{"compound": "KAgC2O5", "space_group": "C2/c, #15", "method": "r2SCANh", "calculated least direct gap [eV]": 4.34, "density [g/cm³]": 3.17, "energy above competing phases [meV/atom]": 60}